DFT results

Calculations on SiC (P6_3mc) (4H structure, compressive strain applied along [10-10], other strain components free to relax) with r2SCAN meta-GGA yield a small-strain Young's modulus of 503 GPa.